Simulation summary

ωB97X-D3(BJ) predicts that gas-phase silyl group transfer between CoCl2 and SiHCl3 producing Co(SiCl3)Cl and HCl has a Co-Cl distance (reacting bond in the first reactant) of 2.09 Å, a Co-Cl Mayer bond order (reacting bond in the first reactant) of 1.13, a Hirshfeld charge on the Co in the first reactant of 0.44 e, a H-Si distance (reacting bond in the second reactant) of 1.47 Å and a H-Si Mayer bond order (reacting bond in the second reactant) of 0.94.